Calculated properties

At the PET-OMat-S (machine-learned potential) level, Pd$_{2}$TiSc (P4/mmm) shows a lowest optical-branch frequency at the BZ center (negative for an imaginary mode) of 86.76 1/cm.
At the r2SCAN+rVV10 level, TiVS2Te2 (P-6m2) (on the lattice of TiMoS2Te2) shows a lowest optical-branch frequency at the BZ center (negative for an imaginary mode) of 27.92 1/cm.
According to r²SCAN, ScAsS$_{3}$Se (P1) has a lowest optical-branch frequency at the BZ center (negative for an imaginary mode) of 61.21 1/cm.
At the r²SCAN level, PdSi$_{2}$ (Pnnm) shows a lowest optical-branch frequency at the BZ center (negative for an imaginary mode) of 69.51 1/cm.